Calculated properties

When NaGe₃N₄ (Pbca, No. 61) is calculated with HSE06, the calculated minimum direct band gap is 3.72 eV.